CuSnO2 (copper tin oxide) [P4mm], two-dimensional (2D) nanosheet, 2L
functional: PBE+D3(BJ)
cleavage energy: 0.39 J/m2

TaP4 (tantalum phosphide) [P4/mmm], (101)-oriented surface, slab thickness = 10.8 Å
functional: r²SCAN
work function: 4.75 eV